{"compound": "K2CdGeSe3S", "space_group": "Cm", "method": "LDA", "remark": "doubtful: it includes the strain energy of another functional's geometry", "mixing energy relative to K2CdGeSe4 and K2CdGeS4 in the I-42m structure [meV/atom]": 3.610}